We ran DFT-PBEsol on TiVAs [P4/nmm, tetragonal] and found that its lowest zone-center optical phonon frequency (negative if imaginary) is 121.4 1/cm.
When Y5Bi4Se [I4/m, tetragonal] is calculated with DFT-PBEsol, the lowest zone-center optical phonon frequency (negative if imaginary) is 46.43 1/cm.
When Pt2NiCu9 [P-3m1] is calculated with SevenNet-0 (machine-learned potential), the lowest zone-center optical phonon frequency (negative if imaginary) is 66.71 1/cm.
We ran PET-OMat-S (machine-learned potential) on Fe2Pd3Au [P4/mmm, tetragonal] and found that its lowest zone-center optical phonon frequency (negative if imaginary) is 61.14 1/cm.
We ran DFT-PBEsol on Co2AuCuSn4 [P-3m1, trigonal] and found that its lowest zone-center optical phonon frequency (negative if imaginary) is 69.77 1/cm.
We ran DFT-PBEsol on AlB2PAs2 [Imm2, orthorhombic] and found that its lowest zone-center optical phonon frequency (negative if imaginary) is 141.1 1/cm.
When Pd4Cu3Al2 [P-3m1, trigonal] is calculated with EAM (force field), the lowest zone-center optical phonon frequency (negative if imaginary) is 44.17 1/cm.
When Nb4VMn5 [P4/mmm, tetragonal] is calculated with PET-OMat-S (machine-learned potential), the lowest zone-center optical phonon frequency (negative if imaginary) is 59.18 1/cm.
We ran SevenNet-l3i5 (machine-learned potential) on VPd [Pnma] and found that its lowest zone-center optical phonon frequency (negative if imaginary) is 29.34 1/cm.
When Ca4PdIn [C2/c] is calculated with MACE-MPA-0 (machine-learned potential), the lowest zone-center optical phonon frequency (negative if imaginary) is 31.56 1/cm.
When ZrTiAs2 [P63mc] is calculated with PET-MAD-S 1.6 (machine-learned potential), the lowest zone-center optical phonon frequency (negative if imaginary) is 94.90 1/cm.
When Au3Sn4 [C2/m, monoclinic] is calculated with DFT (r2SCAN), the lowest zone-center optical phonon frequency (negative if imaginary) is 25.80 1/cm.
When Hf2ZrSnS8 [C2/m, monoclinic] is calculated with PET-MAD-S 1.6+D3(BJ) (machine-learned potential), the lowest zone-center optical phonon frequency (negative if imaginary) is 43.74 1/cm.
We ran MACE-MPA-0 (machine-learned potential) on Ca3Ni7Si2 [R-3m] and found that its lowest zone-center optical phonon frequency (negative if imaginary) is 96.48 1/cm.
When Pd3AuIn [Cmcm, orthorhombic] is calculated with DFT-PBEsol, the lowest zone-center optical phonon frequency (negative if imaginary) is 58.59 1/cm.
We ran MACE-MPA-0 (machine-learned potential) on Ta4TiC5 [Immm, orthorhombic] and found that its lowest zone-center optical phonon frequency (negative if imaginary) is 96.87 1/cm.
We ran DFT-PBEsol on MgInVCl6 [P312] and found that its lowest zone-center optical phonon frequency (negative if imaginary) is 46.57 1/cm.
We ran rVV10 on Mo2SSe2Te [C2/m] and found that its lowest zone-center optical phonon frequency (negative if imaginary) is 21.82 1/cm.
We ran PET-OMat-S (machine-learned potential) on LaZrPd2Sb2 [P-3m1, trigonal] and found that its lowest zone-center optical phonon frequency (negative if imaginary) is 55.73 1/cm.
We ran DFT-PBEsol on MnCoNi2 [I4/mmm, tetragonal] and found that its lowest zone-center optical phonon frequency (negative if imaginary) is 192.4 1/cm.
When MgSc3In2 [P-3m1, trigonal] is calculated with DFT-PBEsol, the lowest zone-center optical phonon frequency (negative if imaginary) is 59.04 1/cm.
We ran DFT-PBEsol on Rb2TiBr4I2 [C2/m, monoclinic] and found that its lowest zone-center optical phonon frequency (negative if imaginary) is 12.26 1/cm.
When PtNiAl3 [P3m1, trigonal] is calculated with DFT-PBEsol, the lowest zone-center optical phonon frequency (negative if imaginary) is 149.2 1/cm.
We ran DFT-PBEsol on CuGe2As3 [Cc] and found that its lowest zone-center optical phonon frequency (negative if imaginary) is 53.34 1/cm.